Simulation summary

[RPBE] Ta6CN5 (Amm2), (010) surface, 4.6 Å film: electron work function = 4.0 eV